Calculated properties

Formula, Space group, Functional, Result
Al3BrGe3Li4O12, "P-43n, #218", r²SCAN, average QTAIM charge of Li 0.91 e; average QTAIM charge of Al 2.57 e; average QTAIM charge of Ge 2.49 e; average QTAIM charge of O -1.50 e; average QTAIM charge of Br -0.88 e
CaFeIr, "Imma, #74", r²SCAN, average QTAIM charge of Ca 1.31 e; average QTAIM charge of Fe 0.11 e; average QTAIM charge of Ir -1.42 e